When the aqueous cleavage of the Ge-H bond of GeH(GeH3)2-H (a cluster model of germanium) by water (helped by F⁻) (3 further explicit waters, etchant at 1 mol/L, direct path with no adduct) is calculated with B3LYP-D4/C-PCM (remark: this method missed its lab check; ωB97M-V's barriers for Ge and SiGe are far above those from measured etch rates), the Gibbs energy change at 25 °C on going from the structure at the foot of the ωB97M-V barrier to the one at its top is 158.4 kJ/mol.

We ran B3LYP-D4/C-PCM on the aqueous cleavage of the Si-N bond of Si(NH2)2F-NHSiH3 (a cluster model of silicon nitride) by F⁻ (4 further explicit waters, etchant at 1 mol/L, associative path) (remark: this method missed its lab check; probably overstates the barrier, as another protonated group would leave first; ωB97M-V's Si-N barriers are far below those from measured etch rates) and found that its Gibbs energy change at 25 °C on going from the structure at the foot of the ωB97M-V barrier to the one at its top is 89.1 kJ/mol.

We ran B3LYP-D4/C-PCM on Ge–Si bond cleavage in Ge(OH)2F-SiH3 (a cluster model of SiGe) by F⁻ in aqueous solution (plus 3 explicit H2O, etchant conc. 1 M, proceeding associatively) (remark: this method missed its lab check; B3LYP-D4 and ωB97M-V disagree, so the saddle may be misplaced; ωB97M-V's barriers for Ge and SiGe are far above those from measured etch rates) and found that its Gibbs energy change at 25 °C on going from the structure at the foot of the ωB97M-V barrier to the one at its top is 185.6 kJ/mol.

When the aqueous oxidation of the Ge-Si bond of GeHF2-SiH3 (a cluster model of SiGe) by peracetic acid (3 further explicit waters, etchant at 1 mol/L, multistep oxidation) is calculated with B3LYP-D4/C-PCM (remark: this method missed its lab check; ωB97M-V's barriers for Ge and SiGe are far above those from measured etch rates), the Gibbs energy change at 25 °C on going from the structure at the foot of the ωB97M-V barrier to the one at its top is 74.9 kJ/mol.

When the rupture of the Si–N linkage upon NH2O⁻ attack on Si(NHSiH3)2F–NHSiH3 (a molecular model of silicon nitride) in aqueous media (plus 3 explicit H2O, etchant conc. 1 M, proceeding associatively) is calculated with B3LYP-D4/C-PCM (remark: this method missed its lab check; ωB97M-V's Si-N barriers are far below those from measured etch rates), the Gibbs energy change at 25 °C on going from the structure at the foot of the ωB97M-V barrier to the one at its top is 54.3 kJ/mol.

We ran B3LYP-D4/C-PCM on the aqueous cleavage of the Si-F bond of Si(SiH3)3-F (a cluster model of silicon after a halogen's etch) by OH⁻ (no further explicit waters, etchant at 1 mol/L, associative path) (remark: this method missed its lab check; with so few waters the separated reactants lie too high, so the etchant seems too reactive) and found that its Gibbs energy change at 25 °C on going from the structure at the foot of the ωB97M-V barrier to the one at its top is 16.3 kJ/mol.

We ran B3LYP-D4/C-PCM on Ge–O bond cleavage in Ge(OH)3-OGe(OH)3 (a cluster model of GeO2) by H3PO4 in aqueous solution (plus 3 explicit H2O, etchant conc. 1 M, proceeding associatively) (remark: this method missed its lab check) and found that its Gibbs energy change at 25 °C on going from the structure at the foot of the ωB97M-V barrier to the one at its top is 21.4 kJ/mol.

We ran B3LYP-D4/C-PCM on the aqueous cleavage of the Si-O bond of Si(OH)2F-OSiH3 (a cluster model of SiO2) by H3PO4 (3 further explicit waters, etchant at 1 mol/L, associative path) (remark: this method missed its lab check) and found that its Gibbs energy change at 25 °C on going from the structure at the foot of the ωB97M-V barrier to the one at its top is 63.3 kJ/mol.